First-principles data

We ran ωB97M-V//ωB97X-D3(BJ) on the gas-phase ion-pair formation e⁻ + AlBr3(NCMe) → AlBr3⁻ + MeCN⁺ + e⁻ (NCMe: acetonitrile) (remark: not checked against measurements) and found that its Eth (thermochemical, 0 K) is 11.60 eV. We ran r2SCAN+rVV10 on rock-salt-structured MgO with Mg-site Be substitution (4 in 16 f.u.) (1 SQS cell, sp. gr. P1, (001) epi film fully strained on NbN) (remark: not checked against measurements; the rock-salt cell is far from its ideal form) and found that its CN_eff(Mg) is 5.1, its maximum displacement d_max of Mg from its ideal site is 0.38 angstrom and its maximum displacement d_max of O from its ideal site is 0.63 angstrom. We ran B3LYP-D4/C-PCM on the first transition state in the aqueous cleavage of the In-O bond of In(OH)2(H2O)-OZn(OH)(H2O)2 (a cluster model of an oxide of In, Ga, Zn or Sn, such as IGZO or ITO) by HCl (3 further explicit waters, etchant at 1 mol/L, its parts already together, a path on which the metal first binds the new group; at this point: In-Cl forms) and found that its In–O_LG distance (LG: leaving group) is 2.129 angstrom, its imaginary frequency magnitude is 46 cm-1, its r(In–Cl, forming) is 3.407 angstrom and its entering group–reaction centre–leaving group angle is 64 °. When Sn-substituted ZrO2 with the tetragonal P42/nmc structure and an Sn cation fraction of 18.8% (fully relaxed, single Zr26Sn6O64 SQS) is calculated with DFT-LDA (remark: not checked against measurements), the computed band gap Eg (counting any defect levels) is 3.6 eV. We ran GGA-PBEsol on polar orthorhombic ZrO2 (space group 29) with cation-site Sr at 6.25% and compensating O vacancies on 3.12% of the O sublattice (fully relaxed, single Zr30Sr2O62 SQS) (remark: not checked against measurements) and found that its a lattice parameter is 5.279 angstrom, its unit-cell edge b is 5.056 angstrom and its lattice constant c is 5.122 angstrom. We ran GGA-PBEsol on the band of the antisymmetric Zn-F stretch of F bonded to three Zn (mixed with the skeletal bend at Zn bonded to four F and O; skeletal bend at Zn bonded to two F and two O; 12 modes per cell) on fluorinated wurtzite ZnO(10-10), with 11.9 F per nm² (1.3 nm² cell) and found that its mean bond distance of the stretching bonds is 2.018 angstrom. When a 5-layer stack of WS2 in AbA CaC BcB CaC AbA stacking (sites labeled bottom to top, uppercase for anions and lowercase for cations) is calculated with rev-vdW-DF2 with spin-orbit coupling (remark: not checked against measurements), the E_VBM(Γ) − E_vac (top side) is -5.423 eV, the contribution of layer 1 from the bottom to the valence band maximum is 8 %, the contribution of layer 2 from the bottom to the valence band maximum is 27 %, the contribution of layer 3 from the bottom to the valence band maximum is 30 %, the contribution of layer 4 from the bottom to the valence band maximum is 27 % and the contribution of layer 5 from the bottom to the valence band maximum is 8 %. When intact adsorbed GaCl on hydroxyl-covered (0001) face of alpha-Al2O3 bearing 15.3 bridged OH groups per square nanometre (adsorption density 0.73 nm⁻²) is calculated with r2SCAN on r2SCAN+rVV10 geometries (remark: partly dissociated, with a bond stretched by over 18%), the adsorbate-induced vacuum level shift relative to the adsorbate-free surface is 1.15 eV. When a Ga atom (with a share of the trapped electrons; neighbours O at 1.92, 1.93 and 1.96 Å; nearest metal Zn at 2.49 Å; 1.6 Å from the defect) at an O vacancy holding one H (charge -1; as H on metal; the missing O was bonded to 2 Ga and 1 Zn; nearest metals Ga at 1.6 Å, Zn at 1.6 Å, Ga at 1.9 Å, Zn at 3.6 Å and Ga at 3.8 Å) in InGaZnO4 in the amorphous state is calculated with LAK ΔSCF on r2SCAN geometries (remark: not checked against measurements; a learned potential made the glass; metals trap two of the electrons, and in HSE06 such forms are almost never as stable as charge +1; includes a lasting rearrangement of the glass; without the cell's charged background, about 0.2 eV higher per unit of positive charge), the Ga 2p core-level binding energy shift relative to the Ga average in the defect-free film is -0.47 eV. We ran RPBE on rescaled rev-vdW-DF2 geometries on a substitutional N atom in the top layer of Ru(10-11) (nitrogen relaxes away from the ideal site) (remark: the same calculation in rev-vdW-DF2 missed its lab check on pure metals) and found that its ΔE_sub (N from NH3(g) − 3/2 H2(g), Ru to Ru(s)) is 1.24 eV and its energy of the impurity at this site relative to the same kind of site 4.4 Å deep (negative means more stable here) is -3.05 eV. When the reaction Si-CH3 + NH3 → Si-NH2 + CH4 of one molecule with one Si-CH3 bond in carbon-doped oxide (SiCOH) with one CH3 for every three Si (amorphous Si30C10O55H30 model) (attack on Si bonded to 3 O and 1 C, cleaving one 1.84 Å bond to C that carries 3 H and 1 Si, at 107°, 113° and 114° to that bond, site chosen for low TS energy) is calculated with r2SCAN+rVV10 (remark: the glass is a bond-switching model), the ΔZPE of the pre-reaction complex (vs. free molecule + bare glass) is 0.08 eV, the ΔE_ZPE at the TS (vs. free gas + empty glass) is -0.04 eV and the ZPE correction to the reaction energy (relative to the free gas and the empty glass, by-product removed to the gas phase) is -0.01 eV. When V_O in W(110)/a-Al2O3/W(110) (within the amorphous Al2O3 layer, d = 5.8 Å from the electrode's outermost plane, interface 1, 4 Al neighbours, 8.8×10¹³ cm^-2) is calculated with LAK (remark: one site in one model; not checked against measurements), the ΔEf at the gate-electrode Fermi level, O2 molecules as reference is 6.65 eV and the oxygen scavenging energy of this site, with the O ending as an interstitial in the electrode interior (negative = favorable) is 7.38 eV. We ran r2SCAN+rVV10//rev-vdW-DF2 on N2H4* → NH2NH* + H* on Mo(110) already carrying 7.1 × 10¹⁴ NH/cm² (supercell area of 1.12 nm²) (remark: the same calculation in rev-vdW-DF2 missed its lab check on clean surfaces' barriers; the layer rearranges into a lower form than its reference; the layer has a lower arrangement that the search missed; the layer rearranges into a higher form than its reference, and a lower one may exist; the search may have missed a lower arrangement of the layer) and found that its reverse barrier referenced to the products adsorbed separately is 1.88 eV. We ran one-shot HSE06 on r2SCAN+rVV10 orbitals and geometries on an unsupported 6-cation-layer ZrO2 (010) slab cleaved from the antipolar Pbca phase (5 adsorbed H2O per face per 51 Å² surface unit cell, indices based on a 10.1 × 5.3 × 5.1 Å unit cell) (remark: not checked against measurements) and found that its E_form from bulk monoclinic P21/c and free molecular H2O at 0 K is 23.0 meV per cation and its polymorph energy of the bulk from which the slab was cut, measured from the monoclinic (P21/c) bulk is 54.5 meV per cation. We ran scalar-relativistic r2SCAN on an isolated pair of neutral Ga and Pb atoms (lowest electronic state found, spin-unrestricted) and found that its difference between the numbers of majority- and minority-spin electrons at 0.9 Å is 1, its difference between the numbers of majority- and minority-spin electrons at 1 Å is 1, its difference between the numbers of majority- and minority-spin electrons at 1.1 Å is 1, its difference between the numbers of majority- and minority-spin electrons at 1.2 Å is 1, its difference between the numbers of majority- and minority-spin electrons at 1.3 Å is 1 and its difference between the numbers of majority- and minority-spin electrons at 1.4 Å is 1. We ran r²SCAN on interstitial N in β-Si3N4 in P63/m (charge -1, C1 symmetry, atom: the defect's N, with 1 N and 2 Si as neighbours) (remark: the structure may be metastable in r2SCAN; the defect has a further local mode, which wasn't calculated) and found that its largest eigenvalue of the on-site force-constant matrix (all other atoms held fixed) is 37.7 eV/Å², its intermediate principal value of the onsite force-constant tensor Φii (all other atoms clamped) is 22.1 eV/Å² and its on-site force constant along the softest direction (all other atoms fixed) is 12.3 eV/Å².